* a-HfO2 with a Mo3Lu overlayer: r²SCAN with HSE06 band edges (remark: a learned potential made the glass; doubtful) E_F − E_v at the interface 4.37 eV
* GaS/WSeTe heterobilayer: r²SCAN+rVV10 with HSE06 band edges (remark: this method failed a lab check: barrier for holes) valence band discontinuity ΔE_v (positive if higher in the bottom layer) 2.15 eV
* F-43m GaAs(110) on R3m BaTiO3(11-20): r²SCAN+rVV10 with HSE06 band edges valence band discontinuity ΔE_v (positive if higher in the film) 3.55 eV, conduction band discontinuity ΔE_c (positive if higher in the film) 1.19 eV
* cubic GaP(110) on cubic NaF(100): r²SCAN+rVV10 with HSE06 band edges valence band discontinuity ΔE_v (positive if higher in the film) 4.48 eV, conduction band discontinuity ΔE_c (positive if higher in the film) -2.15 eV
* hexagonal Li3P(0001) on rhombohedral RbTbSe2(0001): r²SCAN+rVV10 with HSE06 band edges (remark: 4f levels left out) valence band discontinuity ΔE_v (positive if higher in the film) 1.71 eV, conduction band discontinuity ΔE_c (positive if higher in the film) 0.460 eV
* orthorhombic Ag3PS4(010) deposited on cubic Si(111): r²SCAN+rVV10 shortest film–substrate distance 2.12 angstrom
* cubic NbN(100)/tetragonal BaS3(001) interface: r²SCAN+rVV10 with HSE06 band edges (remark: this method failed a lab check: a barrier's change between two metals on one substrate) E_c − E_F at the interface 0.895 eV, E_F − E_v at the interface 1.56 eV
* cubic ZrIr3(100)/cubic SrTiO3(100) interface: r²SCAN+rVV10 with HSE06 band edges (remark: this method failed a lab check: a barrier's change between two metals on one substrate) E_c − E_F at the interface 0.301 eV, E_F − E_v at the interface 3.03 eV
* P-3m1 TiTe2(0001) on P3121 Te(10-10): r²SCAN+rVV10 shortest film–substrate distance 3.46 angstrom, interfacial dipole energy 0.294 eV
* orthorhombic RuAl2(001) on rhombohedral BaGeF6(11-20): r²SCAN+rVV10 with HSE06 band edges valence band discontinuity ΔE_v (positive if higher in the film) 6.83 eV, conduction band discontinuity ΔE_c (positive if higher in the film) -1.13 eV
* Al0.5625In0.4375As/Ga0.25Al0.75As interface grown on In0.125Al0.875As(001): HSE06 + spin-orbit coupling conduction band discontinuity ΔE_c (positive if higher in the second layer) 0.0765 eV, valence band discontinuity ΔE_v (positive if higher in the first layer) 0.164 eV, calculated energy gap of the first layer 1.65 eV, calculated energy gap of the second layer 1.89 eV
* P6/mmm TaB2(10-11) on C2/c Ba2ZnO3(001): r²SCAN+rVV10 shortest film–substrate distance 1.92 angstrom, interfacial dipole energy 2.09 eV